Q: What does HSE06 ΔSCF on r2SCAN+rVV10 geometries give for a surface Si atom (bonded to 3 Si, and to C of the adsorbate; 0.4 Å below the adsorbate-free surface's top heavy atom; one of 2 alike) beside intact adsorbed CF2 on bare Si(100), with buckled dimers (p(2×2)) (coverage 0.85 per nm²)?
A: The Si 2p3/2 core ionization energy (relative to the vacuum level of the surface with no adsorbate, calibrated using one experimental peak) is 104.14 eV and the XPS chemical shift of Si 2p3/2 from the substrate component is -0.15 eV.

Q: What does LAK on r2SCAN geometries give for an O atom (bonded to 2 In and 2 Ga at 1.88 to 2.37 Å) in a-In-Ga-O (cation ratio In:Ga = 1:1) (defect-free, quenched sample 3) (remark: such values missed their lab check; a learned potential made the glass)?
A: The ¹⁷O quadrupole coupling C_Q (eQV_zz/h) is -2.18 MHz.

Task: estimate the optB88-vdW//rev-vdW-DF2 result for the surface reaction C5* (ring) → CCCCC* on Rh(211) (ring-C5: a ring of bare carbon atoms) (remark: the same calculation in rev-vdW-DF2 missed its lab check; the surface itself rearranges).
Answer: E_TS − E_IS, with the adsorbed reactant as initial state 0.60 eV

Q: What does transition-state theory on r2SCAN+rVV10 give for the reaction MoCp2H2 → C10H11Mo* + H* (by C-H scission; MoCp2H2 = bis(cyclopentadienyl)dihydridomolybdenum) at a full inhibitor layer of acetic acid (bound by AcOH → C2H3O* + O* + ½ H2; 3.9 per nm²), less one molecule per cell, on clean (110) facet of Mo (1.54 nm² cell, gas at 10 Pa) (remark: not checked against measurements; a spectator ligand has slipped on or left its metal; no path to this product was searched; the inhibitors move aside, over an unknown barrier; with estimated vibrations)?
A: The log10(r_net / s⁻¹) per site at 150 °C, competing reactions neglected is -5.5, the log10(r_net / s⁻¹) per site at 250 °C, competing reactions neglected is -3.1 and the log10(r_net / s⁻¹) per site at 350 °C, competing reactions neglected is -2.8.

Q: What does rev-vdW-DF2//r2SCAN+rVV10 give for the reaction N-H* + SiH2Cl2 → N-SiH2Cl* + HCl (first ligand exchange) on β-Si3N4(0001) surface with 6.0 NH2/nm² and 6.0 NH/nm² (1.50 nm² cell) (remark: not checked against measurements)?
A: The adsorption energy of the reactant before it reacts (negative values mean binding) is -0.46 eV, the E(separated products) − E(separated reactants) is 0.07 eV, the E_rxn at the most stable site found (separated products vs. separated reactants) is -0.04 eV, the pre-desorption reaction energy, from separated reactants to adsorbed products is -0.53 eV and the product desorption energy is 0.59 eV.

Task: estimate the ωB97X-D3(BJ) result for the transition state of the gas-phase reaction HN(CH3)2 + SiH(NH2)3 → H2 + Si(NH2)3(N(CH3)2) (singlet path; second reactant: a molecular model of a hydride on nitride; surface modeled: silicon nitride).
Answer: incipient Si–N bond distance 1.87 angstrom and Mayer bond order of the developing silicon–nitrogen bond 0.69

Q: What does LAK on r2SCAN geometries give for a Ga atom (neighbours O at 1.90, 1.92, 1.95, 1.96 and 2.09 Å; nearest metal Ga at 2.80 Å; 2.12 Å from the defect) at an O vacancy (charge +1; the missing O was bonded to 3 Ga and 1 Zn; nearest metals Ga at 1.7 Å, Ga at 2.1 Å, Ga at 2.1 Å, Zn at 2.7 Å and Ga at 3.5 Å) in amorphous Ga-Zn oxide (Ga:Zn = 5:1) (remark: a learned potential made the glass; this form is never the stable one in HSE06)?
A: The local s spin magnetization inside the PAW sphere is 0.001 electrons, the atomic p spin population (PAW sphere) is 0.004 electrons and the local d spin magnetization in the PAW sphere is 0.005 electrons.

Task: estimate the harmonic transition-state theory on RPBE//rev-vdW-DF2 result for the surface reaction TaBr2* + H* → TaBr* + HBr* on the Si-terminated TaSi2(10-12) surface.
Answer: log10 of the forward rate constant in s⁻¹ at 200 °C, per site at unit coverages -0.7, log10 of the forward rate constant in s⁻¹ at 300 °C, per site at unit coverages 1.7, log10 of the forward rate constant in s⁻¹ at 400 °C, per site at unit coverages 3.4 and common logarithm of the rate constant of the back reaction in s⁻¹ per site, at 300 °C and unit coverages 10.4